First-principles data

We ran RPBE on the Σ3 [1-10] (55-4)/(-1-18) asymmetrical tilt grain boundary in bcc molybdenum (remark: the same calculation in r2SCAN missed its lab check) and found that its grain-boundary energy, γ_GB is 1.052 J m-2. When the Σ75 (7-51)[11-2] symmetric tilt grain boundary in CsCl-type NiAl is calculated with r2SCAN (remark: not checked against measurements; may depend on the cell's size), the grain-boundary energy γ_GB is 1.335 J m-2 and the V_xs/A is 0.32 Å. We ran PBEsol on the symmetric Σ13 (510) [001] tilt boundary in face-centered cubic silver (remark: the same calculation in r2SCAN missed its lab check) and found that its grain-boundary energy, γ_GB is 0.650 J m-2. We ran RPBE on the (22-1)/(001)[1-10] asymmetric tilt CSL boundary (Σ = 3) in B1-phase TaC (remark: not checked against measurements) and found that its grain-boundary energy, γ_GB is 1.862 J m-2. We ran RPBE on the Σ67(972)[-111] symmetric tilt grain boundary of fcc Rh (remark: the same calculation in r2SCAN missed its lab check) and found that its grain-boundary energy, γ_GB is 1.401 J m-2. We ran PBEsol on the asymmetric 33.6° grain boundary (-2 -13 5)/(-3 -3 2) (Σ33) in fcc Ir (remark: not checked against measurements) and found that its grain-boundary energy γ_GB is 2.11 J m-2. We ran PBEsol on a (11-20) twin boundary in MoP with the WC structure (remark: not checked against measurements) and found that its grain-boundary energy, γ_GB is 1.074 J m-2. When the Σ13 (320)[001] symmetric tilt grain boundary in bcc Ta is calculated with RPBE (remark: the same calculation in r2SCAN missed its lab check), the grain-boundary energy, γ_GB is 1.173 J m-2. When the symmetrical tilt grain boundary (20-21)[1-210] in hcp osmium is calculated with PBEsol (remark: the same calculation in r2SCAN missed its lab check), the grain-boundary energy, γ_GB is 1.322 J m-2. We ran PBEsol on the Σ15 (5-12)[11-2] symmetric tilt grain boundary in fcc Au (remark: the same calculation in r2SCAN missed its lab check) and found that its grain-boundary energy, γ_GB is 0.558 J m-2. We ran RPBE on the Σ9 (111)/(-1-15)[1-10] asymmetric tilt grain boundary in bcc Nb (remark: the same calculation in r2SCAN missed its lab check; may depend on the cell's size) and found that its grain-boundary energy, γ_GB is 1.246 J m-2. We ran r2SCAN on the Σ21 (541)[-111] symmetric tilt grain boundary in fcc Al (remark: this method missed its lab check) and found that its grain-boundary energy γ_GB is 0.603 J m-2 and its V_xs/A is 0.40 Å. We ran PBEsol on the Σ5 (430)/(100)[001] asymmetric tilt grain boundary in diamond-cubic Ge (remark: not checked against measurements) and found that its grain-boundary energy, γ_GB is 0.278 J m-2. We ran r2SCAN on the Σ11 (113)[1-10] symmetric tilt grain boundary in fluorite NiSi2 (remark: not checked against measurements) and found that its grain-boundary energy γ_GB is 0.734 J m-2 and its V_xs/A is 0.31 Å. When the Σ17[001](530) symmetric tilt GB in BCC Fe is calculated with r2SCAN (remark: this method missed its lab check; r2SCAN probably overstates its magnetism), the grain-boundary energy, γ_GB is 1.345 J m-2 and the boundary excess volume V_xs per unit area is 0.33 Å. We ran PBEsol on the bcc W Σ11[1-10](113) symmetric tilt GB (remark: the same calculation in r2SCAN missed its lab check) and found that its grain-boundary energy, γ_GB is 2.478 J m-2. When the symmetrical tilt grain boundary (50-52)[1-210] in hcp ruthenium is calculated with PBEsol (remark: the same calculation in r2SCAN missed its lab check), the grain-boundary energy, γ_GB is 1.781 J m-2. When the Σ77 (645)[11-2] symmetric tilt grain boundary in diamond-cubic Si is calculated with r2SCAN (remark: not checked against measurements; may depend on the cell's size), the grain-boundary energy, γ_GB is 0.838 J m-2 and the boundary excess volume V_xs per unit area is 0.11 Å. When the asymmetric 44.4° grain boundary (1 -11 5)/(-1 -1 1) (Σ21) in CsCl-type IrAl is calculated with r2SCAN (remark: not checked against measurements), the grain-boundary energy γ_GB is 1.55 J m-2. We ran RPBE on the symmetrical tilt grain boundary (20-23)[1-210] in hcp hafnium (remark: the same calculation in r2SCAN missed its lab check) and found that its grain-boundary energy, γ_GB is 0.727 J m-2. When the Sigma 17 (223)[1-10] symmetrical tilt GB in TiN with the NaCl structure is calculated with PBEsol (remark: not checked against measurements), the grain-boundary energy, γ_GB is 2.487 J m-2. We ran RPBE on the symmetrical tilt grain boundary (11-28)[1-100] in hcp zirconium (remark: the same calculation in r2SCAN missed its lab check; may depend on the cell's size; the boundary is a wide layer) and found that its grain-boundary energy, γ_GB is 0.628 J m-2. When the Σ39 (752)[-111] symmetric tilt grain boundary in CsCl-type RuAl is calculated with PBEsol (remark: not checked against measurements), the grain-boundary energy, γ_GB is 1.660 J m-2. When the asymmetric 69° (-7 -1 -4)/(-1 -2 3) boundary in a θ-CuAl2 bicrystal is calculated with r2SCAN (remark: not checked against measurements; a lower structure may exist), the grain-boundary energy γ_GB is 0.42 J m-2.